Computed values

At the DFT-HSE06 level, Fe substitutional at the S site of freestanding single-layer 2H-MoS₂ (remark: such sites, shapes and spins missed their lab check) shows a nearest-neighbor distance of the Fe atom (to Mo) in the -1 charge state of 2.61 angstrom and a Fe Bader charge, charge state -1 of 0.52 e.